scandium niobium nitride (ScNb11N20) (Pm, monoclinic)
functional: DFT (r2SCAN)
calculated band gap: 0.0 eV

GeB4O7 (Pmn21, orthorhombic)
functional: hybrid DFT (HSE06)
calculated band gap: 5.6 eV